Computed values

We ran rev-vdW-DF2 on a 6L MoS2 stack with AbA BcB AbA CaC BcB CaC stacking (stacking notation starts at the bottom, capitals mark anions) (remark: not checked against measurements; this method probably binds layers somewhat too strongly) and found that its areal binding energy per interlayer interface is 22.66 meV/Å².